With RPBE + dilute-defect thermodynamics, we obtain for a missing aluminum atom in cubic PtAl [P213, #198] (remark: not checked against measurements) an effective formation energy at low temperature (stoichiometric crystal) of 1.49 eV. Calculations on the gas-phase reaction SiH3OCH(CH3)2 → CH3CHCH2 + SiH3OH with transition-state theory on CCSD(T)//PBE0-D3(BJ) with Lindemann falloff (remark: the same calculation in ωB97M-V missed its lab check on main-group rates) yield a log10 of the rate constant in s⁻¹ (300 °C, in 100 Pa of N2) of -10.0. With r2SCAN meta-GGA, we obtain for As_Si at the (111) CTB in cubic silicon carbide [F-43m, #216] (rotation-type twin, total supercell charge +1) (remark: not checked against measurements) a segregation energy (on the site nearest the fault plane, negative if bound, from the side of the polar fault on which the guest's energy is lower) of 0.110 eV and a segregation energy (on the lowest site near the fault, negative if bound, from the side of the polar fault on which the guest's energy is lower) of 0.000 eV. Calculations on HF-induced splitting of SiH2(OH)-Ge(GeH3)3 (SiGe model cluster) at its Si–Ge bond under aqueous conditions (3 added explicit waters, c(etchant) = 1 mol/L, along the associative path) with PBE0-D3(BJ)/SMD//B3LYP-D4 (remark: this method missed its lab check; the change with temperature is unreliable; ωB97M-V's barriers for Ge and SiGe are far above those from measured etch rates) yield a log10 of the Eyring rate per bond in s⁻¹ (80 °C, 1 mol/L of etchant) of 3.0. Calculations on a metal with a share of the trapped electrons at interstitial H (charge -1; with two electrons trapped on metals) in low-density a-InGaZnO4 (ρ = 4.75 g/cm³) with HSE06 ΔSCF on r2SCAN geometries (remark: not checked against measurements; a learned potential made the glass; without the cell's charged background, about 0.2 eV higher per unit of positive charge; some sites may ionize in a larger cell; most sites include a lasting rearrangement of the glass; most sites are probably less stable than at charge +1) yield a core-level Ga 2p binding-energy shift (relative to its element's mean in the defect-free film, mean over 5 sites where that is Ga) of -0.82 eV, a core-level Ga 2p binding-energy shift (relative to its element's mean in the defect-free film, lowest of 5 sites where that is Ga) of -1.18 eV and a core-level Ga 2p binding-energy shift (relative to its element's mean in the defect-free film, highest of 5 sites where that is Ga) of -0.59 eV. With DD-r2SCAN + one-dimensional multiphonon theory with HSE06 coupling, we obtain for interstitial C in monoclinic HfO2 [P21/c] (net spin 1 μB at charge -3 and 0 μB at charge -4, in a metastable form at charge -3) (remark: one charge is never the lowest (negative U); the same atoms are lower as another defect; an unsure charge correction; other routes probably dominate; the repulsion is overstated; depends on where the coupling is taken; such values missed their lab check badly, and real capture can be far faster) a direct multiphonon capture cross-section at 300 K (electron capture at charge -3) of 5.1e-23 cm². Calculations on the reaction O-H* + SiH3(NiPr2) → O-SiH2(NiPr2)* + H2 (SiH3(NiPr2) = (diisopropylamino)silane) on SiOCH, modeled as methylated amorphous SiO2 with 2.8 Si-CH3 and 1.4 OH per nm² (simulation cell cross-section 1.45 nm²) with rev-vdW-DF2//r2SCAN+rVV10 (remark: r2SCAN+rVV10 missed its lab check on barriers; one patch of a glass that a learned potential made; the slab may have a lower form) yield an activation barrier (from the adsorbed state) of 1.58 eV and a transition-state energy (relative to the separated reactants) of 0.89 eV. Calculations on H at an interstitial site in amorphous In-Ga-Zn oxide (In:Ga:Zn = 1:2:1 at. ratio) (sample #7, 171 atoms) with HSE06 hybrid DFT (remark: a learned potential made the glass; not checked against measurements; the RPA puts such levels lower in energy) yield a transition level below conduction band (+1/-1, between each charge's most stable site, counting only the hydride at -1) of -0.53 eV and a transition level below conduction band (+1/-1, between each charge's most stable site) of -0.52 eV. With r2SCAN+rVV10 with PBEsol's Born charges and ε∞, we obtain for a periodic (001) heterostructure of alternating SrTiO3 and CaHfO3 perovskite layers (1 and 1 cation planes in turn, stress-free, space group Pc, pseudocubic axes a ≤ b, single domain at 0 K and fixed strain) (remark: this method missed its lab check; the cell is polar, so this may be a frozen ferroelectric's response; omits the quantum motion that keeps real SrTiO3 non-polar) a permittivity between fields of ±1 MV/cm (normal to the layers) of 51.7, a polarization induced by 1 MV/cm (normal to the layers, in the stiffer sense) of 4.30 μC/cm², an energy density stored at 1 MV/cm (normal to the layers, in the stiffer sense) of 2.10 J/cm³, a polarization induced by 1 MV/cm (normal to the layers, in the softer sense) of 4.67 μC/cm² and an energy density stored at 1 MV/cm (normal to the layers, in the softer sense) of 2.36 J/cm³. With PBE0-D3(BJ)/SMD//B3LYP-D4, we obtain for the oxidation of the Si-Si bond in the silicon cluster model Si(SiH3)2(OH)-SiH3 by Cl2 in aqueous solution (microsolvated by 3 additional waters, 1 mol/L etchant, concerted oxidation) (remark: this method missed its lab check; the change with temperature is unreliable) a log10 of the Eyring rate per bond in s⁻¹ (80 °C, 1 mol/L of etchant) of 3.9. Calculations on GaN (P63mc) with Sn on 2.78% of the Ga sites (1.2×10²¹ cm⁻³) (periodic array of neutral dopants, at the undoped r2SCAN lattice, no spin-orbit coupling) with HSE06 on r2SCAN geometries (remark: this method missed its lab check) yield a Fermi level above the valence band edge of 4.236 eV, a rise of the absorption edge of 1.236 eV, an optical effective mass of the electrons of 0.466 m_e and a unscreened plasma energy of 1.90 eV. Calculations on a niobium atom occupying a silicon lattice site in beta-silicon nitride [P63/m, #176] (q = +1, n_def = 1 × 10²⁰ cm⁻³, no scattering by free carriers) with HSE06 (partly with r2SCAN force constants) + T-matrix and Boltzmann transport (remark: the same calculation in r2SCAN missed its lab check on dopants that give free carriers; the defect's scattering is probably a little low; this method makes the pure crystal's conductivity far too high) yield a mean phonon-defect scattering rate (2 THz) of 2.4 ns⁻¹, a mean phonon-defect scattering rate (3 THz) of 43 ns⁻¹, a mean phonon-defect scattering rate (4 THz) of 180 ns⁻¹, a mean phonon-defect scattering rate (6 THz) of 180 ns⁻¹, a mean phonon-defect scattering rate (8 THz) of 130 ns⁻¹ and a mean phonon-defect scattering rate (12 THz) of 110 ns⁻¹.